First-principles data

m-hafnium dioxide, C-for-O substitution by PBE0 -> metastable (3+/2+) triple donor level above the valence band 3.33 eV, metastable (2+/1+) double donor level above the valence band 3.17 eV, metastable (1+/0) donor level above the valence band 3.48 eV, metastable (0/1-) acceptor level above the valence band 3.24 eV, metastable (1-/2-) double acceptor level above the valence band 3.36 eV
m-zirconium oxide, C-Ge pair (C_{O}–Ge_{Zr}) by DFT-HSE06 -> metastable (1-/2-) double acceptor level above the valence band 3.02 eV, metastable (1-/2-) double acceptor level below the conduction band 2.19 eV, metastable (2-/3-) triple acceptor level above the valence band 5.04 eV, metastable (2-/3-) triple acceptor level below the conduction band 0.17 eV